First-principles data

1. delafossite LuAgO2, +1.5% uniaxial strain along [11-20], other dimensions held: DFT-PBEsol lowest optical phonon at the zone centre (negative if imaginary) 78.30 cm⁻¹, mean electronic relative permittivity 5.329, long-wavelength refractive index (mean over directions) 2.308
2. HfMoN2 (P4/mmm), on the lattice of HfZrN2: DFT-r2SCAN density of states within about 0.2 eV of the Fermi level 0.715 states/eV per atom, mean Fermi velocity 4.377 10⁵ m/s
3. trigonal AlTa3Co8 (P3m1): MACE-MPA-0 (machine-learned potential) lowest optical phonon at the zone centre (negative if imaginary) 46.83 cm⁻¹
4. tetragonal AlVO4 (I-4m2), +0.5% biaxial strain in the (100) plane: DFT-PBE volume 10.5 Å³/atom
5. trigonal YLuO3 (P3m1): DFT-HSE06 calculated smallest direct gap 5.790 eV
6. monoclinic InAg7O4 (C2/m), at 10 GPa: DFT-PBE lattice constant a 6.358 Å, lattice constant b 5.838 Å, lattice constant c 11.04 Å, density 7.990 g/cm³, mean distance to the nearest neighbour 2.077 Å, shortest distance from In to its first shell of neighbours 2.239 Å
7. Y2TaNbO8 (C2), +2.4% uniaxial strain along [100]: DFT-PBEsol longest distance from Nb to its first shell of neighbours 1.920 Å, mean transverse strain -0.809 %
8. monoclinic Cu3PS4 (Pm): rVV10 density of states within about 0.2 eV of the Fermi level 0.401 states/eV per atom
9. tetragonal SrBaOsO4 (I4mm): MACE-MPA-0 (machine-learned potential) bulk modulus 117 GPa
10. MgGe2ZrO5 (P3m1), +1.5% biaxial strain in the (0001) plane: r2SCAN+rVV10 calculated smallest direct gap 1.599 eV
11. orthorhombic VOF3 (Pnc2): DFT-HSE06 calculated smallest direct gap 3.522 eV
12. tetragonal Mn3Fe3Ni4 (P4/mmm): DFT-PBEsol (remark: doubtful) magnetic moment 0.95 μB/atom